{"compound": "indium phosphide", "system": "Si_{In}–Va_{In} center, q = -1, S = 1/2, approximately C1 symmetry", "method": "PBEsol on HSE06 geometries", "total spin population on the In atoms [electrons]": 0.07, "total spin population on the P atoms [electrons]": 0.93, "total spin population on the Si atoms [electrons]": 0.00}